Simulation summary

1. LaAg3Cl6 (space group R-3): r2SCAN+rVV10 electron effective mass 0.53 m_0
2. BaSnVF6 (space group P1): r2SCAN+U electron effective mass 1.30 m_0
3. KNaYCl5 (space group C2/c): r2SCAN+rVV10 electron effective mass 2.40 m_0
4. C11H9N5S (space group P-1): r2SCAN+rVV10 electron effective mass 6.70 m_0
5. Cs2Pb2Br5F (space group Amm2): r2SCAN+rVV10 electron effective mass 0.36 m_0
6. Ba2AlGeP (space group P21/m): r2SCAN+rVV10 electron effective mass 0.50 m_0
7. K2TlUCl8 (space group P2/m): r2SCAN+U electron effective mass 17.00 m_0
8. LiB5O7(OH)2 (space group P21/c): DFT-r2SCAN electron effective mass 0.63 m_0
9. Tl4SnSe4 (space group P21/c): r2SCAN+rVV10 electron effective mass 0.72 m_0
10. K2Na4BiSb (space group P-6m2): r2SCAN+rVV10 electron effective mass 0.09 m_0
11. Ca2Si5N8 (space group P21): DFT-r2SCAN electron effective mass 0.92 m_0
12. RbBa2Ni2F9 (space group R3m): r2SCAN+U electron effective mass 11.00 m_0
13. PbAc3Ga5O14 (space group P321): DFT-r2SCAN electron effective mass 0.49 m_0
14. LiTcF5 (space group C2/c): DFT-r2SCAN electron effective mass 1.70 m_0
15. SrZnF4 (space group P21/c): DFT-r2SCAN electron effective mass 0.54 m_0
16. cesium tetrachloromanganate(II) (space group P21/m): r2SCAN+U+rVV10 electron effective mass 0.68 m_0
17. Rb2YScTe4 (space group P2/m): r2SCAN+rVV10 electron effective mass 0.70 m_0
18. AgInF4 (space group Cmmm): DFT-r2SCAN electron effective mass 0.51 m_0
19. Sr2SnSbP (space group P21/m): r2SCAN+rVV10 electron effective mass 0.21 m_0
20. CsAuBrCl2 (space group I4/mmm): r2SCAN+rVV10 electron effective mass 0.26 m_0
21. AgGaSiSe4 (space group I-4): r2SCAN+rVV10 electron effective mass 0.24 m_0
22. Na2Ni2NpSe4 (space group P-1): DFT-r2SCAN electron effective mass 2.50 m_0
23. KCeNiS3 (space group Cmcm): DFT-r2SCAN electron effective mass 5.90 m_0
24. RbTlNpSe3 (space group P21/m): r2SCAN+rVV10 electron effective mass 16.00 m_0
25. Ra2Cu2PuS5 (space group C2/m): r2SCAN+rVV10 electron effective mass 5.90 m_0
26. cobalt arsenate (space group I-4): r2SCAN+U electron effective mass 0.40 m_0
27. Cd2SnBr6 (space group C2/m): r2SCAN+rVV10 electron effective mass 0.57 m_0
28. Np3PN6 (space group Cmc21): DFT-r2SCAN electron effective mass 2.30 m_0
29. Cs2RbGe2Br7 (space group C2/m): r2SCAN+rVV10 electron effective mass 0.29 m_0
30. Na4AlV3O8 (space group C2/m): r2SCAN+U electron effective mass 4.20 m_0
31. Cs2TlTcCl6 (space group Fm-3m): r2SCAN+rVV10 electron effective mass 8.30 m_0
32. Ba3Nb2S9 (space group P21/c): r2SCAN+rVV10 electron effective mass 1.70 m_0